formula & method & remark & out-of-plane migration barrier through the layer from the landing site [eV] & through-plane migration barrier across the sheet from the deepest site [eV] \\
\hline
one Mo atom on a free-standing pristine TiS2 monolayer with the octahedral 1T structure & r2SCAN+rVV10 & not checked against measurements & 1.28 & 1.81 \\